Calculated properties

## AuMn$_5$ [No. 65]
PBEsol results
bulk modulus B$_0$: 142 GPa

## Mg$_3$Ir$_4$Fe [No. 123]
MACE-MPA-0 (machine-learned potential) results
bulk modulus B$_0$: 175 GPa